DFT-PBEsol gives Al4 Cr1 Fe5 (P4/mmm, No. 123) a largest spin moment on one atom of 0.702 μB.
MACE-MPA-0 (machine-learned potential) gives Co1 Ni1 Pd2 Si4 (Pm, No. 6) (-1% (001) biaxial strain) a volume of 13 Å³ per atom.
DFT-HSE06 gives Fe6 Ge1 Mn1 (P-6m2, No. 187) ([11-20] axis strained uniaxially by +1.2%) (remark: doubtful: the cells may differ in a second way, such as a distortion that only some of them made, so their differences needn't come from the stated change) a density of states within about 0.2 eV of the Fermi level of 0.309 states/eV per atom.
DFT (LDA) gives Sr3Fe3Si2NbO14 (P321) (spins parallel) (remark: doubtful: the cell isn't fully relaxed) a net magnetic moment of 0.7 μB per atom.
HSEsol predicts that MnFe2SiGe (Pmma) has a theoretical band gap of 0.0 eV.
DFT-r2SCAN predicts that NbNi8 (I4/mmm) (+1.5% biaxial strain in the (100) plane) has a density of states within about 0.2 eV of the Fermi level of 1.008 states/eV per atom, a spin polarisation near the Fermi level of -59.98 % and a largest spin moment on one atom of 0.400 μB.
DFT-PBEsol gives Cr1 Ni3 V4 (P4/mmm, No. 123) a volume of 12 Å³ per atom.
DFT-PBEsol gives Cr3 Ge1 (P6<sub>3</sub>/mmc, No. 194) a formation energy of 0.0 eV per atom.
DFT-PBEsol gives cubic perovskite TlMnF<sub>3</sub> ([001] axis strained uniaxially by +2%) a net magnetic moment of 0.0 μB per atom.
vdW-DF-cx predicts that Hf4Ru3Zn (P4/mmm) has a volume of 17 Å³ per atom.
rev-vdW-DF2 predicts that Hf3 N2 Ta2 Zr3 (Fmmm, No. 69) has a formation energy of -0.8 eV per atom.
DFT-HSE06 predicts that Mg5 Se4 Sn1 Te2 (P3m1, No. 156) has a density of 3.695 g/cm³, a mean distance to the nearest neighbour of 2.643 Å, a lattice constant a of 4.383 Å, a lattice constant c of 21.91 Å and a mean distance from the Sn site to its 3 nearest neighbours of 2.853 Å.
DFT-HSE06 gives I3 In2 Na1 (Immm, No. 71) a theoretical band gap of 2.2 eV.
DFT-PBEsol predicts that Hf3 N7 V4 (C2/m, No. 12) has a formation energy of -1.4 eV per atom.
DFT-HSE06 gives S8 V5 (C2/m, No. 12) ((100) biaxial strain, ε<sub>∥</sub> = +1.5%, ε<sub>⊥</sub> = 0) a net magnetic moment of 0.7 μB per atom.
r2SCAN+rVV10 gives Pt1 Rh5 (Cmmm, No. 65) a volume of 14 Å³ per atom.
DFT-PBEsol predicts that Ta3W2Nb3 (Imm2) (on the lattice of Ta3W2Mo3) has a density of states within about 0.2 eV of the Fermi level of 0.961 states/eV per atom.
PET-OMAD-S (machine-learned potential) predicts that Al4 In1 P4 Sb1 (R3m, No. 160) has a lowest optical phonon at the zone centre (negative if imaginary) of 18.45 cm⁻¹.
TASK predicts that Ca2Li4Zn3Ga (P-4m2) (remark: doubtful) has a density of states within about 0.2 eV of the Fermi level of 0.428 states/eV per atom.
GW (G₀W₀@PBEsol) predicts that Ag6Si2O7 (P2/c) (+3% uniaxial strain along [010], other dimensions held) has a theoretical band gap of 1.1 eV.
TPSS predicts that Mg1 S5 Sr4 (I4/mmm, No. 139) has a theoretical smallest direct gap of 2.387 eV.
DFT-r2SCAN predicts that Al1 V8 (Immm, No. 71) has a volume of 14 Å³ per atom.
DFT (LDA) predicts that Ca1 Sn2 Te3 (P-3m1, No. 164) (-1% (0001) biaxial strain) has a theoretical smallest direct gap of 0.448 eV.
vdW-DF-C09 gives Al2 Cu2 Ir1 Pt1 (Fmm2, No. 42) (remark: doubtful: it includes the strain energy of another functional's geometry) a formation energy of -0.1 eV per atom.
DFT-PBEsol gives Ba7Sb3N2 (I4/mmm) (at 3 GPa) a volume of 32 Å³ per atom.
DFT-r2SCAN predicts that Na2SnBrI3 (I4mm) has a volume of 44 Å³ per atom.
DFT-r2SCAN gives Ba3 O8 V2 (C2/m, No. 12) a formation energy of -3.2 eV per atom.
mBEEF gives Fe3 Mn2 Pd3 (Pmmm, No. 47) (+1.6% (001) biaxial strain) (remark: not the ground state) a density of states within about 0.2 eV of the Fermi level of 0.636 states/eV per atom, a spin polarisation near the Fermi level of -60.40 % and a largest spin moment on one atom of 4.052 μB.
DFT-r2SCAN predicts that Pb1 Sb3 (R-3m, No. 166) has a density of 7.296 g/cm³, a mean distance to the nearest neighbour of 2.918 Å, a lattice constant a of 8.773 Å, a lattice constant c of 11.73 Å and a mean distance from the Pb site to its 6 nearest neighbours of 3.214 Å.
PET-MAD-S 1.6 (machine-learned potential) predicts that LiTlGeF6 (F-43m) has a formation energy of -2.7 eV per atom.
DFT-r2SCAN predicts that Li2O (P42/mnm) has a hole mass (harmonic mean over directions) of 1.691 m_e.
SevenNet-0 (machine-learned potential) predicts that Na1 P1 Rb2 (P6<sub>3</sub>/mmc, No. 194) has a bulk modulus of 14 GPa.